Simulation summary

Compound	Symmetry	Case	Functional	Remark	Result
BiTaO4	P-1	C substituting for O (site 8 of 8), 1 in 16	DFT-PBEsol	-	net spin moment of the cell 2 μB; largest spin moment on one atom 1.075 μB
Ni7 Zn1	Fm-3m, cubic	neutral vacant nickel site (Va_{Ni}) (next to 10 Ni and 2 Zn), 32-atom cell, Ni-rich	DFT-r2SCAN	doubtful	formation energy 1.49 eV
As1 K1 Li1 Rb1	P2_1/m, monoclinic	-	vdW-DF	-	electron effective mass 0.17 electron masses
Ir2 Rh1 Te6	C2/m, monoclinic	bismuth-on-tellurium substitution (Bi_{Te}) (next to 3 Ir), 8.33% Bi	TASK	-	density of states within about 0.4 eV of the Fermi level 0.306 states/eV per atom
Ca1 Mg1 Sn6	P4/mmm, tetragonal	neutral calcium-on-magnesium antisite defect (Ca_{Mg}), 32-atom cell	HSEsol	-	density of states within about 0.4 eV of the Fermi level 0.379 states/eV per atom
Cd3 Hg1 S3 Te1	Pmm2, orthorhombic	-	DFT-r2SCAN	-	computed widest gap near the Fermi level 0.475 eV; computed gap between filled and empty levels 0.475 eV
Al1 Fe2 Ga1 Rh2 Ti2	P-4m2, tetragonal	-	DFT-HSE06	-	computed widest gap near the Fermi level 1.129 eV; computed gap between filled and empty levels 1.129 eV
Rh1 Ti2	I4/mmm, tetragonal	-	vdW-DF-cx	-	density of states within about 0.4 eV of the Fermi level 0.656 states/eV per atom
S5 Se3	P1, triclinic	-	revM11	-	computed band gap 6.60 eV
Al1 Co2 Ir2 Ti2 Zn1	P-4m2, tetragonal	neutral aluminum-on-titanium antisite defect (Al_{Ti}) (site 1 of 2), 32-atom cell	optPBE-vdW	-	density of states within about 0.4 eV of the Fermi level 0.452 states/eV per atom; spin polarisation near the Fermi level 34.51 %; net spin moment of the cell 3.14 μB; largest spin moment on one atom 0.518 μB
Al1 Ta6 W5	Immm, orthorhombic	(001)-oriented surface, 13.6 Å film	DFT-r2SCAN	-	work function 5.01 eV
Sc5Pd4Zn	P4/mmm	neutral Pd vacancy (site 2 of 2), 40-atom cell, from the pure elements	r2SCAN+SOC	doubtful: it includes the strain energy of another functional's geometry	formation energy 2.38 eV